Simulation summary

With r2SCAN molecular dynamics, we obtain for the recoil ejection of GeH from the surface of Si0.5Ge0.5(100), with OH on each dimer's Si and H on its Ge, on alternate sides of the row (kick along the outward normal to the group GeH as a whole, which has 1 Ge-Ge and 2 Ge-Si bonds to the surface and whose Ge lies 2.12 Å below the highest atom, 1.22 nm² cell at 0 K) (remark: not checked against measurements) an outward kinetic energy left to the Ge once it has escaped (estimated after a recoil of 8.166 eV) of 0.41 eV and an outward kinetic energy left to the Ge once it has escaped (estimated after a recoil of 8.799 eV) of 1.12 eV.